compound; symmetry; case; measured; functional; remark; result
rhombohedral GeSiCSn(11-20) surface; R3m; t_film = 9.4 Å; -; PBE; -; "mean nearest-neighbour distance 2.070 Å; vertical distance between the film's topmost and bottommost nuclei 8.642 Å; shortest interatomic distance d_min 1.772 Å"
monoclinic Y2TiNiO6; P2_1/c; -; -; SevenNet-0 (machine-learned potential); -; bulk modulus B0 153 GPa
Al; Fm-3m; Pb substituting for Al, 6.25% Pb; -; r2SCAN; -; mean density of states in a window of roughly ±0.4 eV centred on EF 0.380 states/eV per atom
trigonal In3PAsSb(11-20) surface; P3m1; t_film = 8.7 Å; -; PBEsol; -; ionization energy 4.86 eV
tetragonal ZnSn3O4; I4mm; atomically thin sheet, 3 monolayers; -; r2SCAN+D3(BJ); -; hole effective mass mh* harmonically averaged over directions 0.917 m_e
orthorhombic Mn2FeSn(100) surface; Ama2; t_film = 8.6 Å; -; MACE-MPA-0 (machine-learned potential); -; surface energy σ 1.27 J/m²
tetragonal ZrSiSe(001) surface; P4/nmm; t_film = 16.7 Å; -; r2SCAN; doubtful: it includes the strain energy of another functional's geometry; surface energy σ 0.10 J/m²
MnGe; P213; -; -; PBEsol; -; cell volume per atom 12.9 Å^3/atom
orthorhombic Ti2VW3N6; Imm2; -; -; PBE; -; formation energy per atom -0.96 eV per atom
BiSb3SeTe5; Cm; -; -; PET-MAD-S 1.6+D3(BJ) (machine-learned potential); -; cell volume per atom 32.5 Å^3/atom
orthorhombic VTi3Si4; Pmmm; Ti-site Hf (Hf_{Ti}) (site 3 of 3), 1 in every 12 substituted; -; r2SCAN; doubtful: it includes the strain energy of another functional's geometry; ΔE_sub 0.41 eV
tetragonal Ba2SbVO6; P4/mmm; neutral Cu interstitial defect (Cu_{i}), 30-atom simulation cell, with respect to the elemental phases; -; vdW-DF-cx; doubtful: it includes the strain energy of another functional's geometry; energy of formation 4.17 eV
D022 TiAl3; -; -; -; PBE; -; mean density of states in a window of roughly ±0.4 eV centred on EF 0.442 states/eV per atom
WS2; P63/mmc; neutral S vacancy, under -1.5% of biaxial strain in the (0001) plane, 24-atom cell; undoped WS2 (2H, P63/mmc): band gap = 1.3 eV (indirect); HSE06@PBE; -; "calculated widest band gap in the vicinity of the Fermi level 1.088 eV; calculated E_LUMO − E_HOMO 1.088 eV"
cubic NaAgO(110) surface; F-43m; t_film = 8.1 Å; -; RPBE; doubtful: it includes the strain energy of another functional's geometry; surface energy σ 0.18 J/m²
trigonal ordered WSe1.5Te0.5; P-3m1; neutral missing Te atom (v_{Te}), 36-atom simulation cell, with respect to the elemental phases; -; PET-OMAD-S (machine-learned potential); doubtful: it includes the strain energy of another functional's geometry; energy of formation 2.58 eV